Formula  Symmetry  System  Functional  Result
monoclinic CrAgBaTe3  P21/m  -  HSE06  largest local spin magnetic moment μ_spin 3.366 Bohr magnetons
tetragonal GaAuSe2  P42/m  neutral Au antisite on the Se site, calculated in a cell of 32 atoms  DD-r²SCANH  calculated widest band gap in the vicinity of the Fermi level 1.687 eV; net spin magnetisation per cell 1 Bohr magnetons; largest local spin magnetic moment μ_spin 0.122 Bohr magnetons